First-principles data

With r2SCAN meta-GGA, we obtain for CaRuSi [P4/nmm] a formation enthalpy of -0.72 eV/atom.